TaVO5 [P-1] | DFT (PBEsol) | lowest zone-center optical phonon frequency (negative if imaginary) 72.59 cm-1
Au3Zn [Pm-3m] | DFT (r2SCAN) | lowest zone-center optical phonon frequency (negative if imaginary) 60.12 cm-1
Ni [Pm$\bar{3}$n] | hybrid DFT (HSE06) (remark: doubtful: the result may have an error that comes from the set-up or the analysis) | lowest zone-center optical phonon frequency (negative if imaginary) -442.2 cm-1
W$_{3}$Si$_{4}$ [I4/mmm] | PET-OMat-S (machine-learned potential) | lowest zone-center optical phonon frequency (negative if imaginary) 116.3 cm-1
SrSnO$_{2}$ [Pmmn] | DFT (PBEsol) | lowest zone-center optical phonon frequency (negative if imaginary) 43.94 cm-1
ordered GaP$_{0.2}$As$_{0.8}$ [I$\bar{4}$] | PET-OMAD-S (machine-learned potential) | lowest zone-center optical phonon frequency (negative if imaginary) 84.23 cm-1 | average κ$_{L}$ at room temperature 24.56 W/m-K | κ$_{ph}$(300 K) perpendicular to the c axis 24.86 W/m-K | c-axis lattice thermal conductivity at room temperature 23.98 W/m-K | direction-averaged lattice contribution to the thermal conductivity at room temperature with every element isotopically pure 24.87 W/m-K [lab value: GaP0.2As0.8 (alloy, F-43m): thermal conductivity = 0.2 W/(cm K) (polycrystal, 273 K, Te-, Se- or Si-doped, n = 2-4e18 cm-3)]
BaZnGa$_{2}$Al [I$\bar{4}$m2], uniaxial strain ∥ [001]: -1% | hybrid DFT (HSE06) | lowest zone-center optical phonon frequency (negative if imaginary) 77.14 cm-1
ordered CdS$_{0.6}$Se$_{0.4}$ [I$\bar{4}$m2], uniaxial strain ∥ [001]: -2% | DFT (r2SCAN) | lowest zone-center optical phonon frequency (negative if imaginary) 36.58 cm-1
KSc$_{2}$FeO$_{6}$ [R$\bar{3}$] | DFT (PBEsol) | lowest zone-center optical phonon frequency (negative if imaginary) 26.83 cm-1
B-Ta2O5 [C2/c] | DFT (PBEsol) | lowest zone-center optical phonon frequency (negative if imaginary) 82.27 cm-1 | direction-averaged optical dielectric constant 5.664 | polarization-averaged long-wavelength refractive index 2.380 [lab value: Ta2O5 (phase not stated): electronic permittivity = 4.84 (refractive index squared), refractive index = 2.24 (single crystal, at 514.5 nm)]
BaCuAlSi2 [I-4m2], +1.6% uniaxial strain along [001] | DFT (PBEsol) | lowest zone-center optical phonon frequency (negative if imaginary) 39.75 cm-1
Ba$_{2}$LaO$_{3}$F [P4/nmm] | SevenNet-l3i5+D3(BJ) (machine-learned potential) | lowest zone-center optical phonon frequency (negative if imaginary) -101.7 cm-1